Calculated properties

- uncovered TiN(100) compared with amorphous SiO2 having an OH density of 4.1 nm⁻², initial uptake of tricarbonyl(trimethylenemethane)ruthenium after the inhibitor HCOOH (100 Pa; a full layer wherever it stays), under 10 Pa of precursor: transition-state theory on optB88-vdW//r2SCAN+rVV10 (no better than guessing on published processes) (remark: r2SCAN+rVV10 missed its lab check on sticking probabilities; first steps on ideal surfaces, not a film's selectivity; one patch of a glass that a learned potential made; the limits are for a further step that takes 1 s or no time; the reference surface relaxed to a lower form; the slab has a lower form; this approach missed its lab check on selectivity; uptake on SiO2 is rough; uptake on TiN(100) is rough) lower limit of the base-10 logarithm of the rate of uptake on TiN(100) relative to that on SiO2 at 150 °C -6.5, lower limit of the base-10 logarithm of the rate of uptake on TiN(100) relative to that on SiO2 at 250 °C -5.1, lower limit of the base-10 logarithm of the rate of uptake on TiN(100) relative to that on SiO2 at 350 °C -4.2, upper bound of the log10 uptake-rate ratio of TiN(100) to SiO2 at 150 °C 0.9, upper bound of the log10 uptake-rate ratio of TiN(100) to SiO2 at 250 °C 0.9, upper bound of the log10 uptake-rate ratio of TiN(100) to SiO2 at 350 °C 1.0